## amorphous indium-zinc oxide (1:2 In:Zn), O atom (bonded to 2 In and 2 Zn; 3.35 Å from the defect) at an O vacancy holding one H (charge +1; as H on metal; the missing O was bonded to 2 In and 2 Zn; nearest metals Zn at 1.9 Å, In at 2.0 Å, Zn at 2.3 Å, In at 2.4 Å and Zn at 3.3 Å)
r2SCAN results
remark: such values missed their lab check; a learned potential made the glass
quadrupole coupling C_Q of ¹⁷O: -0.95 MHz
field-gradient asymmetry η: 0.63

## amorphous In-Ga-Zn oxide (In:Ga:Zn = 2:1:3), O atom (bonded to 1 In, 1 Ga and 2 Zn; 2.84 Å from the defect) at an O vacancy holding one H (charge +1; as H on metal; the missing O was bonded to 2 In, 1 Ga and 1 Zn; nearest metals Ga at 1.7 Å, In at 2.2 Å, In at 2.5 Å, Zn at 2.5 Å and Ga at 3.2 Å)
r2SCAN results
remark: such values missed their lab check; a learned potential made the glass; the sign means little, as η is near 1
quadrupole coupling C_Q of ¹⁷O: 2.05 MHz
field-gradient asymmetry η: 0.97

## amorphous indium-gallium oxide (1:2 In:Ga), O atom (neighbours Ga at 1.84 Å (which has 4 O), Ga at 1.89 Å (4 O), In at 2.35 Å (6 O), In at 2.54 Å (3 O); 3.66 Å from the defect) at an O vacancy holding one H (charge -1; as H on metal; the missing O was bonded to 1 In and 3 Ga; nearest metals Ga at 1.7 Å, Ga at 1.9 Å, Ga at 2.2 Å, In at 2.5 Å and Ga at 3.4 Å)
HSE06 on r²SCAN geometries results
remark: such values missed their lab check; a learned potential made the glass; it may ionize in a larger cell; metals trap two of the electrons, and in HSE06 such forms are almost never as stable as charge +1
quadrupole coupling C_Q of ¹⁷O: -4.88 MHz
field-gradient asymmetry η: 0.53

## amorphous 1:4:1 indium-gallium-zinc oxide, O atom (bonded to 2 In, 1 Ga and 1 Zn; 3.88 Å from the defect) at an O vacancy holding two H (charge 0; as two H on metals; the missing O was bonded to 3 Ga and 1 Zn; nearest metals Ga at 1.7 Å, Ga at 2.0 Å, Ga at 2.4 Å, Zn at 2.7 Å and Ga at 3.5 Å)
LAK on r²SCAN geometries results
remark: such values missed their lab check; a learned potential made the glass; the sign means little, as η is near 1
quadrupole coupling C_Q of ¹⁷O: -3.04 MHz

## amorphous 2:1:2 indium-gallium-zinc oxide, O atom (bonded to 2 In and 1 Ga; 2.71 Å from the defect) at interstitial H (charge -1; as a hydroxyl; nearest metals Zn at 2.4 Å, In at 2.5 Å, Zn at 2.6 Å, Zn at 3.0 Å and In at 3.0 Å)
r2SCAN results
remark: such values missed their lab check; a learned potential made the glass; it may ionize in a larger cell; metals trap two of the electrons, and in HSE06 such forms are almost never as stable as charge +1; includes a lasting rearrangement of the glass
quadrupole coupling C_Q of ¹⁷O: 5.23 MHz
field-gradient asymmetry η: 0.33

## amorphous indium-gallium oxide (2:1 In:Ga), O atom (bonded to 2 In and 2 Ga at 1.95 to 2.32 Å), defect-free, quenched sample 7
HSE06 on r²SCAN geometries results
remark: such values missed their lab check; a learned potential made the glass
quadrupole coupling C_Q of ¹⁷O: 3.31 MHz

## amorphous In₂O₃, O atom (bonded to 4 In; 3.57 Å from the defect) at an O vacancy (charge 0; the missing O was bonded to 4 In; nearest metals In at 2.0 Å, In at 2.1 Å, In at 2.3 Å, In at 2.8 Å and In at 3.4 Å)
LAK on r²SCAN geometries results
remark: such values missed their lab check; a learned potential made the glass; the structure isn't a minimum in HSE06; it may ionize in a larger cell
quadrupole coupling C_Q of ¹⁷O: -1.74 MHz

## melt-quenched amorphous InGaZnO₄ (quench rate 3 K/ps), O atom (bonded to 2 Ga and 1 Zn; 3.41 Å from the defect) at an O vacancy (charge +2; the missing O was bonded to 1 Ga and 2 Zn; nearest metals Zn at 2.1 Å, Ga at 2.1 Å, Zn at 2.9 Å, In at 2.9 Å and Ga at 3.1 Å)
r2SCAN results
remark: such values missed their lab check; a learned potential made the glass; includes a lasting rearrangement of the glass
quadrupole coupling C_Q of ¹⁷O: 4.54 MHz
field-gradient asymmetry η: 0.52

## amorphous indium-gallium oxide (1:5 In:Ga), O atom (bonded to 1 In and 2 Ga; to 1 In and 3 Ga without the defect; 2.75 Å from the defect) at an O vacancy holding one H (charge -1; as H on metal; the missing O was bonded to 1 In and 2 Ga; nearest metals Ga at 1.7 Å, In at 1.9 Å, Ga at 2.1 Å, Ga at 3.1 Å and Ga at 3.6 Å)
HSE06 on r²SCAN geometries results
remark: such values missed their lab check; a learned potential made the glass; metals trap two of the electrons, and in HSE06 such forms are almost never as stable as charge +1
quadrupole coupling C_Q of ¹⁷O: 4.54 MHz

## amorphous 1:3:6 indium-gallium-zinc oxide, O atom (bonded to 1 In and 3 Zn at 1.96 to 2.11 Å), defect-free, quenched sample 7
r2SCAN results
remark: such values missed their lab check; a learned potential made the glass
quadrupole coupling C_Q of ¹⁷O: 1.16 MHz
field-gradient asymmetry η: 0.75

## amorphous 3:2:1 indium-gallium-zinc oxide, O atom (bonded to 2 In and 1 Zn; 3.61 Å from the defect) at interstitial H (charge +1; as a hydroxyl; nearest metals Zn at 2.4 Å, In at 2.5 Å, Zn at 2.5 Å, Ga at 2.6 Å and Zn at 2.7 Å)
LAK on r²SCAN geometries results
remark: such values missed their lab check; a learned potential made the glass; the sign means little, as η is near 1
quadrupole coupling C_Q of ¹⁷O: 4.09 MHz

## amorphous gallium-zinc oxide (1:2 Ga:Zn), O atom (bonded to 1 Ga and 3 Zn; 3.35 Å from the defect) at interstitial H (charge -1; as H on metal; nearest metals Zn at 1.6 Å, Zn at 1.7 Å, Zn at 2.0 Å, Zn at 2.7 Å and Zn at 3.4 Å)
HSE06 on r²SCAN geometries results
remark: such values missed their lab check; a learned potential made the glass; usually not the lowest form at this charge
quadrupole coupling C_Q of ¹⁷O: 4.19 MHz

## amorphous indium-zinc oxide (1:3 In:Zn), O atom (bonded to 5 Zn; 2.97 Å from the defect) at an O vacancy (charge +2; the missing O was bonded to 1 In and 2 Zn; nearest metals Zn at 2.2 Å, In at 2.2 Å, Zn at 2.2 Å, Zn at 2.5 Å and Zn at 2.8 Å)
r2SCAN results
remark: such values missed their lab check; a learned potential made the glass
quadrupole coupling C_Q of ¹⁷O: -1.82 MHz
field-gradient asymmetry η: 0.26

## amorphous indium-zinc oxide (1:1 In:Zn), O atom (bonded to 2 In and 2 Zn; to 1 In and 2 Zn without the defect; 2.86 Å from the defect) at interstitial H (charge -1; as H on metal; nearest metals In at 1.8 Å, In at 1.9 Å, Zn at 2.9 Å, Zn at 3.0 Å and Zn at 3.2 Å)
HSE06 on r²SCAN geometries results
remark: such values missed their lab check; a learned potential made the glass; usually not the lowest form at this charge
quadrupole coupling C_Q of ¹⁷O: -1.31 MHz

## amorphous indium-gallium oxide (3:1 In:Ga), O atom (bonded to 2 In and 2 Ga at 1.99 to 2.14 Å), defect-free, quenched sample 8
r2SCAN results
remark: such values missed their lab check; a learned potential made the glass
quadrupole coupling C_Q of ¹⁷O: -0.89 MHz
field-gradient asymmetry η: 0.46

## amorphous 1:3:2 indium-gallium-zinc oxide, O atom (bonded to 2 Ga and 1 Zn; 3.71 Å from the defect) at an O vacancy (charge +2; the missing O was bonded to 3 Ga and 1 Zn; nearest metals Ga at 2.1 Å, Ga at 2.3 Å, Ga at 2.3 Å, Zn at 2.4 Å and Ga at 3.0 Å)
r2SCAN results
remark: such values missed their lab check; a learned potential made the glass
quadrupole coupling C_Q of ¹⁷O: 5.76 MHz
field-gradient asymmetry η: 0.54